DFT results

According to r2SCAN+rVV10 with HSE06 band edges, Ga(010) on ZnF2(110) (rutile structure) has an n-SBH of 1.25 eV.

At the r2SCAN with HSE06 band edges level, the ZrOs/H-terminated diamond (111) metal-semiconductor junction (remark: this method failed its lab check) shows an n-SBH of 4.04 eV and a p-SBH of 1.25 eV.

According to r2SCAN with HSE06 band edges, the HfGe2/Ga2AsP (001) metal-semiconductor junction (remark: this method failed a lab check: a barrier's change between two contacts on one III–V crystal; this method failed a lab check: a barrier's change between two nitrides or other such compounds on Si or Ge) has an n-SBH of 1.15 eV and a p-SBH of 0.65 eV.

At the r2SCAN with hybrid band edges level, the interface between Al0.7Sm0.3O1.5 and SiGe (remark: a learned potential made the glass; this method failed its lab check; 4f levels left out) shows a conduction band discontinuity (insulator minus the semiconductor) of 2.265 eV and a valence band discontinuity (barrier for holes from the semiconductor into the insulator) of 3.437 eV.